| Compound | Case | Method | Remark | Result |
|---|---|---|---|---|
| clean α-quartz SiO2(0001) with siloxane-bridge termination | etch step (*O)3SiF + HCl(g) → (*O)2SiClF + *OH (HCl breaking the Si-O back bond; once the site has reacted with 1 HF), in-plane cell area of 1.44 nm² | r²SCAN+rVV10 | charges from the smooth valence density | q_Bader(reacting Si) at the TS 3.22 e; q_Bader(reacting O) at the TS -1.56 e; q_Bader(reacting Cl) at the TS -0.66 e; q_Bader(reacting H) at the TS 0.63 e |
| monoclinic-phase HfO2(-111) with no adsorbates | reaction GaEt3 → GaEt2* + Et* (dissociative adsorption), surface supercell of 1.31 nm² | r²SCAN+rVV10 | - | q_Bader of the reacting Hf atom at the TS 2.67 e; q_Bader of the reacting O atom at the TS -1.34 e; q_Bader of the reacting Ga atom at the TS 1.40 e; q_Bader of the reacting C atom at the TS -0.54 e |
| HCO adsorbate on Ru(0001) predosed with 1.3 hfac per square nanometre | 1.59 nm² cell, hfac: hexafluoroacetylacetonate | rev-vdW-DF2 | - | smallest bond length between C of the adsorbate and Ru of the surface 1.99 angstrom; smallest bond length between O of the adsorbate and Ru of the surface 2.13 angstrom; length of the C–H bond in the adsorbed state 1.11 angstrom; length of the C–O bond in the adsorbed state 1.27 angstrom |